DFT results

| Crystal | Theory | Nb-Si distance (new bond, first product) [Å] | Mayer bond order of the new Nb-Si bond in the first product | Hirshfeld stockholder charge on the first product's niobium atom [e] | r_H–C (new bond in product 2) [Å] | H-C Mayer BO (bond formed, product 2) |
|---|---|---|---|---|---|---|
| the gas-phase silylation Nb(CH3)3Cl2 + SiH4 → Nb(SiH3)(CH3)2Cl2 + CH4 | ωB97X-D3(BJ) | 2.55 | 0.98 | 0.66 | 1.10 | 1.00 |